DFT results

| crystal | symmetry | system | theory | result | experiment |
|---|---|---|---|---|---|
| In2 Ta1 Ti1 | P4/mmm, #123 | (110)-oriented surface, 6.2 Å film | PBEsol | work function 4.21 eV | - |
| O3 Sn1 Sr1 | Imma, #74 | - | r2SCAN | calculated widest gap near the Fermi level 2.521 eV; calculated gap between filled and empty levels 2.521 eV | O3 Sn1 Sr1 (orthorhombic perovskite, Pnma): band gap = 4.27 eV (indirect) |
| Al1 Bi1 Se1 | P2_1/m, #11 | two-dimensional structure, 2 layers | r2SCAN | ionization energy 4.50 eV | - |
| Al1 B8 Mg3 | P6/mmm, #191 | neutral boron on the aluminum site (BAl), 48-atom cell, from the pure elements | PET-MAD-S 1.6 (machine-learned potential) | defect formation energy 3.24 eV | - |